{"formula": "TaN (tantalum(III) nitride)", "sg": "P-6m2, No. 187", "case": "on the lattice of WN", "xc": "DFT-PBE", "average nearest-neighbour interatomic distance [angstrom]": 2.202, "average Ta-site bond length (6 nearest neighbors) [angstrom]": 2.202}